Computed values

1. orthorhombic Pb4SnS3Se2 (Imm2): HSE12s+SOC (remark: doubtful: the gap is so narrow that the bands may be crossed or inverted) theoretical energy band gap 0.03 eV
2. CsAcTeSe (R3m): HSE06 hybrid DFT theoretical energy band gap 2.76 eV
3. monoclinic Sn2Te2Se (C2/m): r2SCAN meta-GGA theoretical energy band gap 0.00 eV
4. chalcostibite copper antimony disulfide, +1% uniaxial strain along [001]: DFT-LDA theoretical energy band gap 0.72 eV; vs lab value: CuSbS2 (Pnma): band gap 1.5 eV (direct, p-type)
5. orthorhombic ordered Ge0.5Si0.5O2 (Cmmm), +2% biaxial strain in the (001) plane, other dimensions held: WC theoretical energy band gap 2.72 eV
6. TiNbO4 (I-4m2), +1% uniaxial strain along [001]: PBEsol+DMFT theoretical energy band gap 0.00 eV
7. monoclinic In2H2O2SeS (Pm): r2SCAN meta-GGA theoretical energy band gap 1.46 eV
8. monoclinic GaAlS2Se (Cm): HSE12 theoretical energy band gap 3.33 eV
9. Zr4Au3In (P4/mmm): DFT-LDA theoretical energy band gap 0.00 eV
10. rhombohedral NiB4 (R-3m), -1% biaxial strain in the (0001) plane: SG4 theoretical energy band gap 0.00 eV
11. hexagonal rhenium diboride (ReB2) (P63/mmc): r2SCAN+rVV10 theoretical energy band gap 0.00 eV
12. TiSnO4 (I-4m2): SCAN+rVV10 theoretical energy band gap 2.79 eV
13. famatinite Cu3SbS4 (I-42m): WC theoretical energy band gap 0.00 eV; vs lab value: band gap 0.74 eV (famatinite, 298 K)
14. monoclinic Sn6S2SeTe3 (C2/m), on the lattice of Pb6S2SeTe3: mBJ theoretical energy band gap 0.35 eV
15. tetragonal TiTaZrAl5 (P4/mmm): WC theoretical energy band gap 0.00 eV
16. tetragonal MoCo (P4/mmm): HSE12s theoretical energy band gap 0.00 eV
17. ZnO (F-43m): HSE12 theoretical energy band gap 2.87 eV; vs lab value: band gap 3.27 eV (zinc blende)
18. monoclinic YScIn2N4 (C2/m), +2.4% biaxial strain in the (001) plane: HSE06 hybrid DFT theoretical energy band gap 2.60 eV
19. FeCl4 (Cmmm): HSE06 hybrid DFT theoretical energy band gap 0.84 eV
20. monoclinic ordered Sn0.125Si0.875 (Cm), +1.6% biaxial strain in the (001) plane, other dimensions held: evGW0@r2SCAN theoretical energy band gap 0.90 eV
21. rhombohedral Al6Si5 (R-3c), -2.4% biaxial strain in the (0001) plane: DD-RSH-CAM theoretical energy band gap 0.48 eV
22. orthorhombic BeCd3Se2Te2 (Pmm2): r2SCAN+D3(BJ) theoretical energy band gap 1.18 eV
23. Hf3Ti2In (Cmmm), at 3 GPa: DFT (PBEsol) theoretical energy band gap 0.00 eV
24. orthorhombic cadmium(II) sulfide (CdS) (Pmmn): MS-B86bl theoretical energy band gap 1.58 eV; vs lab value: CdS (hexagonal, P63mc): band gap 2.42 eV